Simulation summary

Task: estimate the r2SCAN+rVV10 result for an isolated Ir adatom on Cu(100) under 3% biaxial tensile strain.
Answer: nearest-neighbor Cu distance at the saddle point of the minimum-barrier hop 2.29 Å, height above the topmost atom of the clean surface at the saddle point of the lowest-barrier hop 1.52 Å, q_Bader at the saddle point of the easiest hop -0.41 e and abs(ms) of the adatom from Hirshfeld partitioning, saddle point of the lowest-barrier hop 1.21 μ_B